Calculated properties

substitutional Mo (Si site) at the (101) twin boundary of NiSi in the MnP structure, GB solute coverage = 1.98 atoms nm⁻² by PBEsol + Landauer transport (remark: the same calculation in r2SCAN missed its lab check on pure metals' clean boundaries; a lower structure may exist; may not be converged) => segregation-induced change in GB specific resistance 0.75 fΩ m², specific resistance (resistance × area) 2.35 fΩ m², ⟨R⟩, average electron reflection probability 59.9 %, areal Landauer conductance 0.2542 ×10¹⁵ S/m²
a-InGaZnO4:O_i, mean of the values at the individual sites by HISS (remark: a learned potential made the glass; not checked against measurements; it may sooner change its charge at most sites; a lower hop is often missed) => lowest single-hop barrier (charge 0, the O-O bond passes to another pair of O) 1.64 eV
gas-phase silylation reaction NiCl2 + SiHCl3 → Ni(SiCl3)Cl + HCl by CCSD(T)//ωB97X-D3(BJ) (remark: not checked against measurements; a large T1 diagnostic; an atom bridges the metal and another atom in the product) => ΔH_rxn at 298 K 59.5 kJ/mol
hydroxylated m-HfO2(-111) with terminal and bridging OH coverages of 2.3 and 2.3 nm⁻², N atom (bonded to C and W; one of 2 alike) of intact adsorbed W(NtBu)2(NMe2)2, areal coverage of 0.57 per square nanometer by HSE06 ΔSCF on r2SCAN+rVV10 geometries (remark: its lab check passed, but had no case like this; at best metastable, as a reacted form is lower) => EB(N 1s) (adsorbate-free surface E_vac = 0, calibrated to one experimental line) 402.37 eV
bare Ir(111) facet, reaction Cu(acac)2 → Cu(acac)* + acac* (dissociative adsorption), 1.02 nm² surface cell by rev-vdW-DF2//r2SCAN+rVV10 (remark: r2SCAN+rVV10 missed its lab check on barriers; a higher saddle may lie on the way; a lower path may exist; crowded by its periodic images; the saddle covers only a later part of the step; the saddle covers only part of the step) => Ea,rev 0.24 eV
ferroelectric lithium metaniobate, Cd_Nb, μi = μi(pure element) for every species by r2SCAN with HSE06 band edges (remark: not checked against measurements) => defect formation energy at mid-gap 8.64 eV, q minimizing the formation energy E_f(q) at EF = Eg/2 above the VBM -3 e
metathesis reaction ZrHF3 + AlH3 → ZrH2F2 + AlH2F in the gas phase by ωB97X-D3(BJ) => d(Zr–H) of the new bond in the first product 1.85 angstrom, Zr–H Mayer bond order in the first product (new bond) 0.96, Hirshfeld partial charge on the Zr atom of the first product 0.87 e, d(Al–F) of the new bond in the second product 1.66 angstrom, Mayer bond index for the Al-F bond formed in the second product 1.08, Al Hirshfeld charge (product 2) 0.61 e
amorphous GaZnO_x (Ga/Zn = 1/1), Ga atom (with a share of the trapped electrons; neighbours O at 1.87, 1.89 and 1.90 Å; nearest metal Ga at 2.54 Å; 1.51 Å from the defect) at an O vacancy (charge 0; the missing O was bonded to 3 Ga; nearest metals Ga at 1.5 Å, Ga at 1.9 Å, Ga at 2.1 Å, Zn at 3.2 Å and Zn at 3.6 Å) by r2SCAN meta-GGA (remark: not checked against measurements; a learned potential made the glass; includes a lasting rearrangement of the glass; with the core hole its sign may differ) => Ga 1s BE shift (initial state only) vs. mean Ga BE of the defect-free film -0.12 eV, initial-state gallium 1s core-electron binding energy minus that of the same atom without the defect -0.20 eV